Computed values

the HF2⁻-induced splitting of the Si–N bond of the water-solvated silicon nitride cluster Si(NH2)3-NH2 (with 2 extra explicit water molecules and 1 M etchant, via an associative route other than the lowest route identified) was studied in PBE0-D3(BJ)/SMD//B3LYP-D4 (remark: this method missed its lab check; ωB97M-V's Si-N barriers are far below those from measured etch rates), where its ΔG‡ at 25 °C (maximum rise in G from the reactants or any prior minimum) equals 47.8 kJ/mol.
Within ωB97M-V/SMD//B3LYP-D4, the cleavage of Ge-O in Ge(OH)3-OH by aqueous H2O2 with retention of its O-O bond (3 additional explicit water molecules, 1 M etchant, associative mechanism) (remark: this method missed its lab check) is found to have a ΔG‡ at 25 °C (maximum rise in G from the reactants or any prior minimum) of 55.5 kJ/mol, a log10 of the Eyring rate constant per bond (s⁻¹) at 25 °C and 1 M etchant of 3.1 and a log_10 of the per-bond second-order Eyring rate constant (M⁻¹ s⁻¹) at 25 °C in the dilute limit of 3.1.
Within PBE0-D3(BJ)/SMD//B3LYP-D4, aqueous-phase scission of the germanium–silicon bond in GeH2(SiH3)-SiH3 (a molecular model for SiGe) by the F⁻ ion (microsolvated by 4 extra waters, 1 mol/L etchant, direct reaction without forming an adduct, not the most favorable path found) (remark: this method missed its lab check; rough, as a constrained structure stands in for a saddle; ωB97M-V's barriers for Ge and SiGe are far above those from measured etch rates) is found to have a ΔG‡ at 25 °C (maximum rise in G from the reactants or any prior minimum) of 179.6 kJ/mol.
Within ωB97M-V/SMD//B3LYP-D4, aqueous-phase scission of the yttrium–oxygen bond in Y(OH)2(H2O)-OY(OH)2(H2O) (a molecular model for Y2O3) by the F⁻ ion (3 added explicit waters, c(etchant) = 1 mol/L, via initial addition of the new group to the metal) (remark: this method missed its lab check; rough, as its top isn't a saddle; the metal has fewer neighbors than in many solids, so may react far more easily than its film; the metal may hold too few waters; ωB97M-V's barriers on metals are below measured ones; forms with a further bridge, which can be much lower, were left out) is found to have a ΔG‡ at 25 °C (maximum rise in G from the reactants or any prior minimum) of 29.2 kJ/mol and a log10 of the Eyring rate constant per bond (s⁻¹) at 25 °C and 1 M etchant of 7.7.
Within ωB97M-V/SMD//B3LYP-D4, the aqueous cleavage of the In-P bond of In(OH)2(H2O)-PH2 (a cluster model of InP) by HF (6 further explicit waters, etchant at 1 mol/L, a path on which the metal first binds the new group) (remark: this method missed its lab check; the metal has fewer neighbors than in many solids, so may react far more easily than its film; the metal may hold too few waters; ωB97M-V's barriers on metals are below measured ones) is found to have a largest free energy barrier at 25 °C measured from the reactants or any preceding on- or off-pathway minimum of 90.4 kJ/mol and a log10 of the Eyring rate constant per bond (s⁻¹) at 25 °C and 1 M etchant of -3.0.
the aqueous cleavage of the Ge-Ge bond of GeH2(OH)-GeH3 (a cluster model of germanium) by F⁻ with NH4⁺ (3 further explicit waters, etchant at 1 mol/L, its parts already together, associative path) was studied in PBE0-D3(BJ)/SMD//B3LYP-D4 (remark: this method missed its lab check; ωB97M-V's barriers for Ge and SiGe are far above those from measured etch rates), where its ΔG‡ at 25 °C (maximum rise in G from the reactants or any prior minimum) equals 120.0 kJ/mol and its decadic logarithm of the Eyring–Polanyi rate per bond in s⁻¹ at 25 °C with the pre-formed etchant complex at 1 mol dm⁻³ equals -8.2.
Si–O bond cleavage by HF in the low-k organosilicate cluster model Si(CH3)(OH)2-OSiH3 in aqueous solution (no added explicit waters, c(etchant) = 1 mol dm⁻³, via an associative pathway) was studied in r2SCAN-D4/SMD//B3LYP-D4 (remark: this method missed its lab check), where its ΔG‡ at 25 °C (maximum rise in G from the reactants or any prior minimum) equals 91.8 kJ/mol and its log10 of the Eyring rate constant per bond (s⁻¹) at 25 °C and 1 M etchant equals -3.3.
the aqueous cleavage of the Si-Si bond of Si(OH)3-SiH2CH3 (a cluster model of carbon-doped silicon) by water (extra explicit H2O: 3, medium: pure water, path: associative, not the lowest found) was studied in PBE0-D3(BJ)/SMD//B3LYP-D4 (remark: this method missed its lab check), where its ΔG‡ at 25 °C (maximum rise in G from the reactants or any prior minimum) equals 121.2 kJ/mol.
the aqueous oxidation of the Ge-Si bond of Ge(OH)-Si at a corner of a ten-atom cage cut from silicon and capped with H, as on a (111) face, with Si elsewhere (a cluster model of SiGe) by peracetic acid (microsolvated by 3 additional H2O, c(etchant) = 1 mol/L, oxidation in multiple steps) was studied in PBE0-D3(BJ)/SMD//B3LYP-D4 (remark: this method missed its lab check; ωB97M-V's barriers for Ge and SiGe are far above those from measured etch rates), where its ΔG‡ at 25 °C (maximum rise in G from the reactants or any prior minimum) equals 74.7 kJ/mol and its log10 of the Eyring rate constant per bond (s⁻¹) at 25 °C and 1 M etchant equals -0.3.
the aqueous reaction of water with the Sc2O3 model cluster ScCl2(H2O)-OSc(OH)2(H2O) that breaks the Sc–O bond (neat H₂O, hydrolytic route, 3 added explicit H₂O) was studied in r2SCAN-D4/SMD//B3LYP-D4 (remark: this method missed its lab check; the metal has fewer neighbors than in many solids, so may react far more easily than its film; the metal may hold too few waters; ωB97M-V's barriers on metals are below measured ones; forms with a further bridge, which can be much lower, were left out), where its ΔG‡ at 25 °C (maximum rise in G from the reactants or any prior minimum) equals 49.3 kJ/mol and its base-10 logarithm of the per-bond Eyring rate (s⁻¹) in neat water at 25 °C equals 4.2.
aqueous-phase scission of the tin–oxygen bond in Sn(OH)-OSnOH (a molecular model for SnO) by the F⁻ ion (3 added explicit waters, c(etchant) = 1 mol/L, via initial addition of the new group to the metal) was studied in r2SCAN-D4/SMD//B3LYP-D4 (remark: this method missed its lab check; the metal has fewer neighbors than in many solids, so may react far more easily than its film; the metal may hold too few waters; ωB97M-V's barriers on metals are below measured ones; forms with a further bridge, which can be much lower, were left out), where its ΔG‡ at 25 °C (maximum rise in G from the reactants or any prior minimum) equals 23.9 kJ/mol and its log10 of the Eyring rate constant per bond (s⁻¹) at 25 °C and 1 M etchant equals 8.6.
the aqueous oxidation of the Si-Si bond of SiH(OSiH3)(SiH3)-SiH3 (a cluster model of silicon's native oxide) by ClO⁻ (3 further explicit waters, etchant at 1 mol/L, a second alternative to the lowest path found, multistep oxidation) was studied in r2SCAN-D4/SMD//B3LYP-D4 (remark: this method missed its lab check; only the oxidant's O transfer was searched, and its Cl transfer may be much faster), where its ΔG‡ at 25 °C (maximum rise in G from the reactants or any prior minimum) equals 42.1 kJ/mol.
Within ωB97M-V/C-PCM//B3LYP-D4, the aqueous oxidation of the Si-H bond of Si(SiH3)F2-H (a cluster model of silicon) by H2SO5 (3 further explicit waters, etchant at 1 mol/L, its parts already together, multistep oxidation) (remark: this method missed its lab check) is found to have a ΔG‡ at 25 °C (maximum rise in G from the reactants or any prior minimum) of 112.2 kJ/mol and a decadic logarithm of the Eyring–Polanyi rate per bond in s⁻¹ at 25 °C with the pre-formed etchant complex at 1 mol dm⁻³ of -6.9.
Within r2SCAN-D4/SMD//B3LYP-D4, Ge–Si bond cleavage in Ge(SiH3)(OH)2-SiH3 (a cluster model of SiGe) by HF in aqueous solution (without additional explicit water molecules, etchant 1 mol L⁻¹, direct path (no adduct)) (remark: this method missed its lab check; ωB97M-V's barriers for Ge and SiGe are far above those from measured etch rates) is found to have a ΔG‡ at 25 °C (maximum rise in G from the reactants or any prior minimum) of 159.3 kJ/mol and a log10 of the Eyring rate constant per bond (s⁻¹) at 25 °C and 1 M etchant of -15.1.
Within ωB97M-V/C-PCM//B3LYP-D4, the aqueous cleavage of the Ge-N bond of GeF3-NH2 (a cluster model of the oxidised surface of a nitride of Ge) by F⁻ (3 further explicit waters, etchant at 1 mol/L, associative path) (remark: this method missed its lab check) is found to have a ΔG‡ at 25 °C (maximum rise in G from the reactants or any prior minimum) of 66.6 kJ/mol and a log10 of the Eyring rate constant per bond (s⁻¹) at 25 °C and 1 M etchant of 1.1.
the aqueous oxidation of the Si-Ge bond of Si(GeH3)(OH)2-GeH3 (a cluster model of SiGe) by HO2⁻ (4 further explicit waters, etchant at 1 mol/L, multistep oxidation) was studied in PBE0-D3(BJ)/SMD//B3LYP-D4 (remark: this method missed its lab check; ωB97M-V's barriers for Ge and SiGe are far above those from measured etch rates), where its ΔG‡ at 25 °C (maximum rise in G from the reactants or any prior minimum) equals 45.4 kJ/mol and its log10 of the Eyring rate constant per bond (s⁻¹) at 25 °C and 1 M etchant equals 4.8.